Calculated properties

| Crystal | Symmetry | Case | experiment | Theory | Remark | Result |
|---|---|---|---|---|---|---|
| tetragonal LaAsO$_4$ | I4$_1$/a | - | LaAsO4 (P21/c): formation enthalpy -1556.9 kJ/mol (298 K) | r2SCAN+rVV10 | - | ΔE$_f$ -2.66 eV/atom |
| orthorhombic HgAuSeF | Pmma | (013) facet | - | r²SCAN | perhaps lowered by a distortion | surface energy γ 0.13 J/m² |
| NbBr4 | C2/m | - | NbBr4 (phase not stated): density 4.72 g/cm³ | r2SCAN+rVV10 | - | crystallographic density D$_x$ 4.76 g/cc; energy relative to competing phases -13 meV atom⁻¹; cohesive energy (E$_{coh}$) 3.57 eV/atom |
| CCl2F2 | Fdd2 | (110) surface | - | r2SCAN+rVV10 | - | surface energy γ 0.09 J/m² |